Computed values

Within r2SCAN+rVV10, Cl/1H-WS2 (one Cl atom, pristine free-standing monolayer) (remark: barely checked against measurements) is found to have a binding energy at the most stable site (relative to the free atom, positive if bound) of 0.80 eV and an energy relative to ½ Cl2 (at its deepest site) of 0.49 eV.

The band of the umbrella of CH3 bonded to Si (3 modes per cell) at the reacting site after the step O-H* + SiMe3Cl → O-SiMe3* + HCl on hydroxylated monoclinic HfO2(-111), with 2.3 terminal OH and 2.3 bridging OH per nm² (1.3 nm² cell) was studied in r2SCAN+rVV10 (remark: such values missed their lab check in r2SCAN+rVV10; the product may have lower forms), where its intensity-weighted mean harmonic frequency equals 1252 cm^-1 and its ω_harm (D in place of H) equals 998 cm^-1.

TaRh2 (Pnma, No. 62) (relaxed using the r2SCAN functional, b the shortest axis and c the longest) was studied in DFT-PBEsol, where its specific Sharvin conductance, (001) plane equals 0.376 ×10¹⁵ S/m², its specific Sharvin conductance, (100) plane equals 0.278 ×10¹⁵ S/m², its specific Sharvin conductance, (010) plane equals 0.316 ×10¹⁵ S/m², its specific Sharvin conductance, (110) plane equals 0.297 ×10¹⁵ S/m², its specific Sharvin conductance, (101) plane equals 0.307 ×10¹⁵ S/m² and its specific Sharvin conductance, (011) plane equals 0.322 ×10¹⁵ S/m².

the gas-phase reaction NbF5(NCMe) → NbF5 + MeCN (NCMe: acetonitrile) was studied in r2SCAN-D4//PBE0-D3(BJ) (remark: not checked against measurements), where its bond dissociation enthalpy at 298 K equals 78.9 kJ/mol.

An O atom (bonded to 1 In and 2 Zn; to 1 In, 1 Ga and 2 Zn without the defect; 3.49 Å from the defect) at interstitial H (charge +1; as a hydroxyl; nearest metals Ga at 2.4 Å, Zn at 2.6 Å, Ga at 2.6 Å, Ga at 3.1 Å and Zn at 3.1 Å) in am-InGaZnO4 was studied in DFT-r2SCAN (remark: such values missed their lab check; a learned potential made the glass; the sign means little, as η is near 1), where its ¹⁷O quadrupole coupling constant (C_Q) equals 2.60 MHz and its quadrupolar asymmetry parameter η_Q equals 0.99.

the elementary step cyclo[C(CH2CH3)CH2CH2CH2CH]* → cyclo[C(CH2CH3)CH2CH2CHCH]* + H* on the Rh(111) surface was studied in harmonic transition-state theory on RPBE//rev-vdW-DF2, where its lg(k_rev/s⁻¹) at 300 °C, site-normalised, unit coverages equals 7.0 and its log10 of the reaction probability per incident gas molecule at 300 °C equals -11.3.

H2 adsorbed on CH3-precovered Ru(0001) with 6.9 CH3 per nm² (slab area 1.02 × 10⁻¹⁴ cm² per cell) was studied in RPBE//rev-vdW-DF2 (remark: the same calculation in rev-vdW-DF2 missed its lab check on clean surfaces; it may split as it lands), where its change in E_ads with respect to the pristine surface (positive = less strongly bound) equals 0.18 eV.

Within ωB97M-V/C-PCM//B3LYP-D4, the aqueous cleavage of the Ge-O bond of GeF3-OGe(OH)3 (a cluster model of GeO2) by HF with H3O⁺ (3 further explicit waters, etchant at 1 mol/L, its parts already together, associative path) (remark: this method missed its lab check) is found to have a Gibbs free energy change from the separated reactants to the product complex at 25 °C of -7.1 kJ/mol.

Mo(CO)6 adsorbed on a full inhibitor layer of pivalic acid (bound by tBuCOOH + OH* → C5H9O2* + H2O; 3.6 per nm²) on OH-terminated amorphous Al2O3 (7.2 OH nm⁻²) (1.11 nm² of surface per supercell) was studied in r2SCAN+rVV10 (remark: not checked against measurements; one patch of a glass that a learned potential made; the slab has a lower form), where its molecular adsorption energy, E(surface + molecule) − E(surface) − E(molecule) equals -0.37 eV.

Within TASK, an O vacancy with added F near the interface of HfO2 on Si(001) (0.3 Å into the amorphous HfO2 from interface 1, the upper (001) face of Si against HfO2) (remark: one site in one model; shallow levels aren't counted) is found to have a stable charge state throughout the Si band gap of 1 e.

Within DFT-r2SCAN, the complex formed by Al replacing Zn and Li replacing Zn (Al_Zn–Li_Zn) in zincite (ZnO) (in the q = 0 charge state) (remark: such values missed their lab check, which had only other elements) is found to have an initial-state Zn 2p core-level binding-energy shift relative to the perfect crystal, averaged over 2 atoms 2.7 Å from the defect center of 0.06 eV, an initial-state ΔBE(Zn 2p) vs. defect-free crystal (single atom at r = 2.8 Å from defect center) of 0.04 eV, an initial-state ΔE_B(Zn 2p), defective minus perfect crystal, for a single atom 4.0 Å from the defect centre (lower signed value of 2 site types there) of -0.19 eV, an initial-state chemical shift of the zinc 2p binding energy, referenced to the perfect lattice, for the atom with the higher value of 2 distinct kinds lying 4.0 Å from the centre of the defect of 0.22 eV, an initial-state ΔBE(Zn 2p) vs. defect-free crystal (single atom at r = 4.3 Å from defect center) of 0.24 eV and an initial-state Zn 2p core-level binding-energy shift relative to the perfect crystal, averaged over 2 atoms 4.6 Å from the defect center of -0.20 eV.

Within PBEsol on HSE06 geometries, the complex formed by interstitial F and interstitial F (F_i–F_i) in wurtzite GaN (P63mc, No. 186) (charge -1, spin 1/2, about Cs symmetry, nucleus: Ga with 4 N at 1.96 to 1.97 Å, 2.46 Å from the atom with the most spin) is found to have a ⁶⁹Ga quadrupole coupling constant of 4.46 MHz and a Voronoi spin population of the atom of 0.006 electrons.

perovskite-type SrTiO3 ((110)-oriented film under -0.5% biaxial strain, space group Cm) was studied in r2SCAN+rVV10 (remark: not checked against measurements; its symmetry isn't settled), where its elastic strain energy relative to the stress-free state equals 2.4 meV per formula unit and its average biaxial stress (+ tensile, − compressive) equals -1.5 GPa.

An O atom (neighbours Ga at 1.86 Å (which has 5 O), Ga at 1.89 Å (4 O), Ga at 1.89 Å (4 O)) in amorphous Ga2O3 (defect-free, quenched sample 3, 1 eV broadening, energy scale calibrated to ZnO's measured peak) was studied in r2SCAN with half a core hole (remark: such values missed their lab check; a learned potential made the glass), where its O K-edge onset energy (σ = 0.25 Mb) equals 533.50 eV, its normalized first moment of the O K-edge XAS spectrum over 528–548 eV equals 539.41 eV, its O K-edge XANES peak energy (peak 1 of 2) equals 535.5 eV and its energy of the 2nd of 2 peaks in the O K-edge XANES equals 538.1 eV.

Within r2SCAN on r2SCAN+rVV10 geometries, a surface O atom (bonded to Si, and to Hf of the adsorbate; 0.3 Å below the adsorbate-free surface's top heavy atom) beside the adsorbed product of the step O-Hf(C5H5)2Cl* + H2O → O-Hf(C5H5)2(OH)* + HCl (earlier: HfCp2Cl2 binds at O-H and loses Cl as HCl) on α-cristobalite SiO2(101) surface with 4.9 single silanol groups per nm² (surface concentration Γ = 0.61 nm⁻²) (remark: the product may have lower forms) is found to have a net Bader charge of the oxygen atom in the ground state of -1.47 e and a Bader charge on O in the core-hole state, including the charge of the hole of -0.84 e.

Within ωB97M-V//ωB97X-D3(BJ), the gas-phase dissociative electron attachment e⁻ + MoO2(OiPr) → MoO(OiPr) + O⁻ (remark: not checked against measurements) is found to have a thermochemical threshold E_th(0 K) of 4.74 eV.